| Crystal | System | Functional | Remark | Result |
|---|---|---|---|---|
| pristine copper (111) substrate | C atom (bonded to 3 H and As; one of 3 alike) of intact adsorbed AsMe3, 1.14 nm⁻² coverage | r2SCAN on r2SCAN+rVV10 geometries | - | Bader charge of C (ground state) -0.37 e |
| clean GaAs(110) surface | C atom (bonded to 3 H and N; one of 4 alike) of intact adsorbed SiMe2(NMe2)2, 0.74 nm⁻² coverage | r2SCAN on r2SCAN+rVV10 geometries | - | Bader charge of C (ground state) 0.41 e; Bader charge of C (with the core hole, counting its charge) -0.75 e; adsorbate's gain of Bader electrons with the core hole (which overstates the charge transfer) 0.11; range of the initial-state C 1s shifts over the like atoms (highest less lowest) 0.46 eV |
| OH/H-terminated Ge(100)-(2×1) (one of each per dimer, all OH on the same side of the dimer row) | C atom (in CH3; bonded to 3 H, and to Ge of the surface) of reacted InMe3 (split into C2H6In (on O) and CH3 (on Ge)), 0.78 nm⁻² coverage | r2SCAN on r2SCAN+rVV10 geometries | other products may be lower | Bader charge of C (ground state) -0.35 e; Bader charge of C (with the core hole, counting its charge) -1.21 e; adsorbate's gain of Bader electrons with the core hole (which overstates the charge transfer) 0.45 |
| fluorinated monoclinic HfO2(-111), with 18.3 F per nm² | C atom (bonded to 2 H and 2 C; one of 2 alike) of intact adsorbed BuSH, coverage 0.76 per nm² | r2SCAN on r2SCAN+rVV10 geometries | the surface is metastable, as it has a lower form; a bond of the surface opens | Bader charge of C (ground state) 0.06 e; Bader charge of C (with the core hole, counting its charge) -1.06 e; adsorbate's gain of Bader electrons with the core hole (which overstates the charge transfer) 0.08; range of the initial-state C 1s shifts over the like atoms (highest less lowest) 0.29 eV |